Calculated properties

Within r²SCAN, Li+Si co-substituted AlN in the zinc blende structure (cation site fractions: Li 12.5%, Si 25%) (fully relaxed Al₃₀Si₁₂Li₆N₄₈ supercell, one special quasi-random structure) (remark: not checked against measurements) is found to have a lattice constant a of 4.329 Å.